Simulation summary

With DFT-HSE06, we obtain for a neutral Sb vacancy in LaIrSb (P31m) (27-atom cell, from the pure elements) (remark: doubtful: it includes the strain energy of another functional's geometry) a formation energy of 1.53 eV.

Calculations on the neutral Zn vacancy (V$_{Zn}$) in ZnAl$_2$SeTe$_3$ (No. 1) (35-atom cell, from the pure elements) with PET-OMat-S (machine-learned potential) yield a formation energy of 2.19 eV.

Calculations on a neutral Na vacancy in Na6OTe2 (P-3m1) (27-atom cell, from the pure elements) with PET-OMat-S (machine-learned potential) yield a formation energy of 1.57 eV.

With DFT-HSE06, we obtain for a neutral Si vacancy in NbRh5Si (P4/mmm) (28-atom cell, from the pure elements) (remark: doubtful: it includes the strain energy of another functional's geometry) a formation energy of 5.48 eV.